[r2SCAN] O39Sr16V12 (P1): density = 5.28 g/cm³, energy above competing phases = -2 meV/atom, cohesive energy = 5.95 eV/atom
[r2SCAN] As2Sc5Se (Pnma): density = 4.80 g/cm³, energy above competing phases = 32 meV/atom, cohesive energy = 4.82 eV/atom, states at Fermi level = 0.65 per eV per atom
[r²SCAN+rVV10] Cu2CdSiTeSe3 (Cm): density = 5.61 g/cm³, energy above competing phases = 18 meV/atom, cohesive energy = 3.51 eV/atom
[r2SCAN] Fe2VSe3 (P21/m): density = 5.17 g/cm³, energy above competing phases = 36 meV/atom, cohesive energy = 4.20 eV/atom
[r²SCAN+rVV10] BiPdS (P213): density = 9.17 g/cm³, energy above competing phases = -12 meV/atom, cohesive energy = 3.77 eV/atom, states at Fermi level = 0.34 per eV per atom
[r²SCAN+U] ZnNi7B16O32 (C2): density = 4.47 g/cm³, energy above competing phases = 8 meV/atom
[r2SCAN] CuZnZrTe3 (C2/m): density = 6.30 g/cm³, energy above competing phases = 141 meV/atom, cohesive energy = 3.55 eV/atom, states at Fermi level = 0.48 per eV per atom
[r²SCAN+U] ordered Ba1.75Ca0.25NbVO6 (Cm): density = 6.21 g/cm³, energy above competing phases = 14 meV/atom